When WMo (R-3m) (at 6 GPa) is calculated with PBEsol, the lattice constant a is 2.947 Å, the lattice constant c is 12.46 Å, the density is 14.88 g/cm³, the mean distance to the nearest neighbour is 2.684 Å and the shortest distance from W to another atom is 2.684 Å.
We ran PBEsol on GaAlN2 (P4/mmm) (-1.6% biaxial strain in the (001) plane) and found that its lattice constant a is 2.880 Å, its lattice constant c is 4.204 Å, its density is 5.938 g/cm³, its mean distance to the nearest neighbour is 2.037 Å, its shortest distance from N to its first shell of neighbours is 2.037 Å and its longest distance from N to its first shell of neighbours is 2.102 Å.